Relaxed structures from a DFT study of these cases:
- interstitial N in Ag (Fm-3m)
- a neutral Ag vacancy in Ag (Fm-3m)
- N trapped at a vacancy in Ag (Fm-3m)
- N migration by the interstitial mechanism in Ag (Fm-3m)

They can include metastable forms, forms that only their symmetry keeps from distorting, and reference structures, such as a clean host or a free molecule. Many lattices were held, and may come from another functional. Learned potentials proposed many of the starting structures, and made any amorphous part.

A supercell (108 Ag and 1 N atoms), relaxed in r2SCAN:
109
Lattice="0 -12.3139 0 -12.3139 0 0 0 0 -12.3139" pbc="T T T"
N -10.258 -10.259 -10.258
Ag -8.056 -10.262 -10.261
Ag -4.105 -10.262 -10.262
Ag -0.15 -10.262 -10.261
Ag -6.131 -8.187 -10.262
Ag -2.077 -8.188 -10.262
Ag -10.263 -8.056 -10.261
Ag -8.186 -6.131 -10.262
Ag -4.104 -6.144 -10.262
Ag -0.022 -6.13 -10.262
Ag -10.261 -4.104 -10.262
Ag -6.142 -4.105 -10.262
Ag -2.066 -4.105 -10.262
Ag -8.186 -2.078 -10.262
Ag -4.104 -2.067 -10.263
Ag -0.022 -2.079 -10.262
Ag -10.261 -0.15 -10.261
Ag -6.129 -0.024 -10.262
Ag -2.078 -0.023 -10.262
Ag -6.129 -10.263 -8.186
Ag -2.078 -10.262 -8.187
Ag -8.194 -8.194 -8.194
Ag -4.104 -8.194 -8.194
Ag -0.016 -8.193 -8.193
Ag -10.262 -6.131 -8.187
Ag -6.147 -6.149 -8.204
Ag -2.061 -6.148 -8.204
Ag -8.193 -4.105 -8.194
Ag -4.104 -4.106 -8.198
Ag -0.016 -4.105 -8.194
Ag -10.261 -2.078 -8.187
Ag -6.147 -2.062 -8.203
Ag -2.061 -2.062 -8.204
Ag -8.192 -0.017 -8.192
Ag -4.104 -0.017 -8.193
Ag -0.016 -0.017 -8.193
Ag -10.263 -10.264 -8.054
Ag -8.186 -10.263 -6.131
Ag -4.104 -10.262 -6.143
Ag -0.023 -10.263 -6.13
Ag -10.262 -8.187 -6.131
Ag -6.148 -8.204 -6.148
Ag -2.061 -8.204 -6.148
Ag -8.204 -6.148 -6.148
Ag -4.105 -6.149 -6.149
Ag -0.006 -6.148 -6.147
Ag -10.262 -4.105 -6.143
Ag -6.148 -4.106 -6.149
Ag -2.061 -4.105 -6.149
Ag -8.203 -2.063 -6.147
Ag -4.104 -2.062 -6.149
Ag -0.006 -2.062 -6.148
Ag -10.262 -0.024 -6.13
Ag -6.147 -0.007 -6.147
Ag -2.061 -0.007 -6.147
Ag -10.261 -10.262 -4.105
Ag -6.142 -10.262 -4.104
Ag -2.066 -10.263 -4.104
Ag -8.194 -8.194 -4.105
Ag -4.104 -8.198 -4.105
Ag -0.015 -8.194 -4.105
Ag -10.262 -6.144 -4.104
Ag -6.149 -6.149 -4.105
Ag -2.061 -6.149 -4.104
Ag -8.197 -4.106 -4.105
Ag -4.105 -4.106 -4.105
Ag -0.012 -4.105 -4.104
Ag -10.262 -2.067 -4.104
Ag -6.148 -2.062 -4.105
Ag -2.061 -2.062 -4.105
Ag -8.193 -0.017 -4.105
Ag -4.104 -0.013 -4.104
Ag -0.016 -0.017 -4.104
Ag -8.187 -10.262 -2.077
Ag -4.104 -10.263 -2.066
Ag -0.021 -10.262 -2.078
Ag -10.261 -8.188 -2.077
Ag -6.148 -8.204 -2.062
Ag -2.061 -8.204 -2.061
Ag -8.204 -6.149 -2.062
Ag -4.104 -6.149 -2.061
Ag -0.006 -6.149 -2.061
Ag -10.262 -4.105 -2.066
Ag -6.148 -4.105 -2.062
Ag -2.061 -4.106 -2.061
Ag -8.204 -2.062 -2.062
Ag -4.104 -2.062 -2.061
Ag -0.006 -2.062 -2.061
Ag -10.261 -0.022 -2.077
Ag -6.148 -0.007 -2.062
Ag -2.061 -0.006 -2.061
Ag -10.263 -10.262 -0.148
Ag -6.131 -10.262 -0.022
Ag -2.077 -10.262 -0.022
Ag -8.193 -8.194 -0.016
Ag -4.104 -8.194 -0.016
Ag -0.015 -8.194 -0.015
Ag -10.262 -6.131 -0.023
Ag -6.147 -6.148 -0.007
Ag -2.061 -6.149 -0.006
Ag -8.193 -4.105 -0.017
Ag -4.104 -4.105 -0.013
Ag -0.016 -4.105 -0.016
Ag -10.261 -2.078 -0.022
Ag -6.148 -2.062 -0.007
Ag -2.061 -2.062 -0.006
Ag -8.193 -0.016 -0.015
Ag -4.104 -0.017 -0.017
Ag -0.015 -0.016 -0.015

A supercell (107 Ag and 1 N atoms), relaxed in r2SCAN:
108
Lattice="0 -12.3139 0 -12.3139 0 0 0 0 -12.3139" pbc="T T T"
N -0.002 -10.412 -12.312
Ag -2.168 -10.3 -12.313
Ag 0 -6.154 -10.259
Ag -8.209 -6.147 -10.263
Ag -4.106 -6.147 -10.263
Ag -10.26 -4.091 -10.26
Ag -6.158 -4.104 -10.256
Ag -2.054 -4.091 -10.26
Ag -8.213 -2.058 -10.264
Ag -4.102 -2.058 -10.264
Ag 0 -2.029 -10.283
Ag -10.262 -0.014 -10.262
Ag -2.052 -0.015 -10.262
Ag -8.188 -10.267 -10.246
Ag -4.125 -10.267 -10.246
Ag -10.248 -8.208 -10.249
Ag -6.157 -8.192 -10.249
Ag -2.067 -8.207 -10.248
Ag -6.157 -0.021 -10.245
Ag 0 -10.297 -10.147
Ag -10.247 -10.266 -8.189
Ag -6.157 -10.262 -8.198
Ag -2.068 -10.266 -8.188
Ag -8.204 -8.205 -8.203
Ag -4.111 -8.205 -8.203
Ag 0 -8.204 -8.193
Ag -10.263 -6.147 -8.209
Ag -6.158 -6.148 -8.205
Ag -2.052 -6.147 -8.209
Ag -8.208 -4.106 -8.208
Ag -4.107 -4.106 -8.208
Ag 0 -4.104 -8.207
Ag -10.265 -2.057 -8.213
Ag -6.158 -2.067 -8.206
Ag -2.049 -2.057 -8.212
Ag -8.201 -0.007 -8.2
Ag -4.114 -0.007 -8.2
Ag 0 -0.023 -8.189
Ag -8.199 -10.262 -6.157
Ag -4.117 -10.262 -6.157
Ag 0 -10.268 -6.157
Ag -10.25 -8.192 -6.157
Ag -6.158 -8.197 -6.157
Ag -2.065 -8.192 -6.157
Ag -8.206 -6.148 -6.157
Ag -4.11 -6.148 -6.157
Ag -0.001 -6.147 -6.157
Ag -10.257 -4.104 -6.157
Ag -6.158 -4.107 -6.157
Ag -2.058 -4.104 -6.157
Ag -8.206 -2.067 -6.157
Ag -4.109 -2.067 -6.157
Ag 0 -2.071 -6.157
Ag -10.246 -0.021 -6.157
Ag -6.158 -0.016 -6.158
Ag -2.069 -0.021 -6.157
Ag -10.247 -10.266 -4.125
Ag -6.158 -10.262 -4.117
Ag -2.068 -10.267 -4.125
Ag -8.204 -8.206 -4.111
Ag -4.111 -8.206 -4.111
Ag -0.001 -8.204 -4.121
Ag -10.263 -6.148 -4.105
Ag -6.158 -6.148 -4.109
Ag -2.052 -6.147 -4.105
Ag -8.208 -4.106 -4.107
Ag -4.107 -4.106 -4.107
Ag 0 -4.104 -4.107
Ag -10.265 -2.057 -4.102
Ag -6.157 -2.067 -4.109
Ag -2.05 -2.057 -4.102
Ag -8.2 -0.007 -4.114
Ag -4.114 -0.007 -4.115
Ag 0 -0.025 -4.125
Ag -0.001 -10.3 -2.167
Ag -8.189 -10.267 -2.067
Ag -4.127 -10.267 -2.068
Ag -10.249 -8.209 -2.065
Ag -6.158 -8.192 -2.065
Ag -2.066 -8.208 -2.065
Ag 0 -6.154 -2.055
Ag -8.21 -6.147 -2.052
Ag -4.105 -6.147 -2.052
Ag -10.26 -4.091 -2.054
Ag -6.157 -4.104 -2.059
Ag -2.054 -4.091 -2.055
Ag -8.212 -2.057 -2.05
Ag -4.102 -2.057 -2.05
Ag -10.261 -0.015 -2.052
Ag -6.157 -0.021 -2.069
Ag -2.052 -0.014 -2.052
Ag 0 -2.029 -2.032
Ag -10.146 -10.301 0
Ag -6.156 -10.269 0
Ag -8.192 -8.203 0
Ag -4.122 -8.203 0
Ag -0.001 -8.155 0
Ag -10.259 -6.155 0
Ag -2.056 -6.154 0
Ag -6.157 -6.147 -0.001
Ag -8.208 -4.104 -0.001
Ag -4.107 -4.104 -0.001
Ag 0 -4.088 0
Ag -6.157 -2.071 0
Ag -10.282 -2.03 0
Ag -2.033 -2.031 -0.001
Ag -8.189 -0.025 0
Ag -4.126 -0.026 0

A supercell (107 Ag and 1 N atoms), relaxed in r2SCAN:
108
Lattice="0 -12.3139 0 -12.3139 0 0 0 0 -12.3139" pbc="T T T"
Ag -8.211 -10.266 -10.262
Ag -4.103 -10.266 -10.262
Ag -10.254 -8.2 -10.254
Ag -6.157 -8.2 -10.258
Ag -2.061 -8.2 -10.254
Ag 0 -6.162 -10.251
Ag -8.203 -6.148 -10.259
Ag -4.112 -6.148 -10.26
Ag -10.259 -4.098 -10.259
Ag -6.157 -4.097 -10.258
Ag -2.055 -4.098 -10.259
Ag 0 -2.05 -10.283
Ag -8.22 -2.046 -10.267
Ag -4.094 -2.046 -10.268
Ag -10.294 -0.009 -10.293
Ag -6.157 -0.006 -10.252
Ag -2.019 -0.009 -10.294
Ag -0.001 -10.261 -10.242
Ag -8.213 -12.308 -8.213
Ag -4.1 -12.309 -8.214
Ag -10.263 -10.266 -8.211
Ag -6.157 -10.261 -8.206
Ag -2.052 -10.266 -8.211
Ag -8.206 -8.21 -8.206
Ag -4.108 -8.209 -8.206
Ag 0 -8.22 -8.21
Ag -6.157 -6.151 -8.206
Ag -10.259 -6.148 -8.202
Ag -2.055 -6.148 -8.202
Ag -8.208 -4.097 -8.208
Ag -4.106 -4.097 -8.208
Ag 0 -4.109 -8.203
Ag -6.157 -2.05 -8.208
Ag -10.267 -2.046 -8.219
Ag -2.047 -2.046 -8.219
Ag 0 -0.012 -8.208
Ag -8.207 -10.261 -6.157
Ag -4.108 -10.261 -6.157
Ag 0 -10.266 -6.157
Ag -10.258 -8.2 -6.157
Ag -6.157 -8.205 -6.157
Ag -2.057 -8.2 -6.157
Ag -8.206 -6.151 -6.157
Ag -4.109 -6.151 -6.157
Ag 0 -6.16 -6.157
Ag -10.257 -4.097 -6.157
Ag -6.157 -4.099 -6.157
Ag -2.057 -4.097 -6.157
Ag -8.208 -2.05 -6.157
Ag -4.106 -2.05 -6.157
Ag 0 -2.064 -6.157
Ag -10.252 -0.006 -6.157
Ag -6.157 -0.005 -6.157
Ag -2.062 -0.006 -6.157
Ag -8.214 -12.308 -4.1
Ag -4.1 -12.308 -4.1
Ag -10.262 -10.265 -4.103
Ag -6.157 -10.261 -4.108
Ag -2.052 -10.266 -4.103
Ag -8.206 -8.209 -4.108
Ag -4.108 -8.209 -4.108
Ag 0 -8.219 -4.105
Ag -6.157 -6.151 -4.108
Ag -10.259 -6.148 -4.112
Ag -2.055 -6.148 -4.112
Ag -8.208 -4.097 -4.106
Ag -4.106 -4.097 -4.106
Ag 0 -4.108 -4.11
Ag -6.157 -2.05 -4.106
Ag -10.267 -2.046 -4.095
Ag -2.047 -2.046 -4.095
Ag 0 -0.013 -4.106
Ag -8.211 -10.266 -2.052
Ag -4.104 -10.266 -2.052
Ag -0.001 -10.261 -2.073
Ag -10.254 -8.2 -2.06
Ag -6.158 -8.2 -2.056
Ag -2.06 -8.199 -2.06
Ag 0 -6.162 -2.063
Ag -8.203 -6.148 -2.054
Ag -4.112 -6.148 -2.054
Ag -10.26 -4.098 -2.054
Ag -6.157 -4.097 -2.056
Ag -2.055 -4.098 -2.055
Ag -6.157 -0.006 -2.062
Ag 0 -2.05 -2.03
Ag -8.22 -2.046 -2.046
Ag -4.094 -2.046 -2.046
Ag -10.295 -0.008 -2.02
Ag -2.019 -0.009 -2.02
N -0.002 -11.143 0
Ag -10.241 -10.262 0
Ag -6.157 -10.266 0
Ag -2.074 -10.261 0
Ag -8.21 -8.219 0
Ag -4.105 -8.219 0
Ag 0 -8.17 0
Ag -10.252 -6.162 0
Ag -6.158 -6.16 0
Ag -2.063 -6.162 0
Ag -8.204 -4.108 0
Ag -4.11 -4.108 0
Ag -0.001 -4.108 0
Ag -6.157 -2.064 0
Ag -10.285 -2.049 0
Ag -2.028 -2.049 0
Ag -8.209 -0.013 0
Ag -4.106 -0.013 0

A supercell (107 Ag and 1 N atoms), relaxed in r2SCAN:
108
Lattice="0 -12.3139 0 -12.3139 0 0 0 0 -12.3139" pbc="T T T"
N -12.285 -10.3 -12.282
Ag -10.1 -10.283 -12.293
Ag -6.163 -10.267 -12.307
Ag -8.184 -8.196 -12.306
Ag -10.24 -6.138 -12.309
Ag -6.159 -6.144 -12.311
Ag -12.309 -4.097 -12.307
Ag -8.199 -4.098 -12.306
Ag -4.118 -4.103 -12.311
Ag -10.236 -2.066 -12.291
Ag -6.165 -2.064 -12.306
Ag -2.065 -2.078 -12.306
Ag -12.295 -0.165 -12.295
Ag -8.197 -0.025 -12.291
Ag -4.125 -0.023 -12.309
Ag -8.203 -6.149 -10.254
Ag -4.112 -6.149 -10.255
Ag -4.112 -2.059 -10.253
Ag -8.226 -2.035 -10.253
Ag -8.197 -10.283 -10.235
Ag -4.124 -10.265 -10.237
Ag -10.245 -8.206 -10.245
Ag -6.155 -8.193 -10.244
Ag -2.065 -8.195 -10.245
Ag -12.31 -6.138 -10.239
Ag -10.244 -4.096 -10.243
Ag -6.158 -4.104 -10.247
Ag -2.068 -4.106 -10.244
Ag -12.292 -2.064 -10.234
Ag -6.165 -0.018 -10.242
Ag -2.056 -0.017 -10.244
Ag -12.294 -10.281 -10.102
Ag -10.237 -10.282 -8.196
Ag -6.164 -10.268 -8.197
Ag -2.064 -10.268 -8.184
Ag -12.307 -8.197 -8.185
Ag -8.204 -8.214 -8.203
Ag -4.113 -8.207 -8.2
Ag -10.255 -6.15 -8.202
Ag -6.16 -6.149 -8.2
Ag -2.054 -6.148 -8.199
Ag -12.307 -4.098 -8.197
Ag -8.206 -4.097 -8.204
Ag -4.113 -4.102 -8.2
Ag -6.165 -2.057 -8.204
Ag -2.046 -2.058 -8.203
Ag -10.254 -2.035 -8.225
Ag -12.292 -0.024 -8.197
Ag -8.227 -0.006 -8.226
Ag -4.112 -0.007 -8.201
Ag -12.309 -10.266 -6.162
Ag -8.199 -10.268 -6.163
Ag -4.118 -10.263 -6.158
Ag -10.246 -8.193 -6.154
Ag -6.158 -8.2 -6.157
Ag -2.065 -8.196 -6.156
Ag -12.313 -6.144 -6.158
Ag -8.202 -6.149 -6.158
Ag -4.113 -6.149 -6.158
Ag -10.249 -4.105 -6.156
Ag -6.159 -4.104 -6.157
Ag -2.062 -4.104 -6.157
Ag -12.307 -2.063 -6.163
Ag -8.206 -2.056 -6.164
Ag -4.113 -2.061 -6.158
Ag -10.245 -0.017 -6.165
Ag -6.159 -0.014 -6.157
Ag -2.068 -0.016 -6.154
Ag -10.239 -10.265 -4.123
Ag -6.16 -10.263 -4.117
Ag -2.072 -10.261 -4.128
Ag -8.201 -8.207 -4.112
Ag -4.116 -8.205 -4.114
Ag -0.001 -8.19 -4.128
Ag -10.257 -6.15 -4.11
Ag -6.16 -6.148 -4.112
Ag -2.056 -6.146 -4.114
Ag -12.313 -4.103 -4.116
Ag -8.202 -4.103 -4.112
Ag -4.113 -4.103 -4.112
Ag -10.255 -2.059 -4.111
Ag -6.16 -2.061 -4.112
Ag -2.054 -2.061 -4.113
Ag -12.31 -0.023 -4.124
Ag -8.203 -0.007 -4.111
Ag -4.113 -0.006 -4.112
Ag -0.002 -10.26 -2.191
Ag -8.185 -10.268 -2.063
Ag -4.132 -10.261 -2.071
Ag -10.246 -8.197 -2.064
Ag -6.158 -8.195 -2.065
Ag -2.071 -8.191 -2.069
Ag -8.201 -6.148 -2.053
Ag -4.115 -6.146 -2.055
Ag -0.001 -6.133 -2.068
Ag -10.246 -4.107 -2.067
Ag -6.158 -4.104 -2.061
Ag -2.066 -4.104 -2.065
Ag -12.308 -2.078 -2.064
Ag -4.114 -2.061 -2.054
Ag -10.245 -0.017 -2.054
Ag -6.156 -0.017 -2.067
Ag -2.066 -0.016 -2.065
Ag -8.204 -2.057 -2.046
Ag -2.192 -10.259 -0.001
Ag -4.13 -8.189 0.001
Ag -0.002 -8.075 0
Ag -2.071 -6.132 0.001
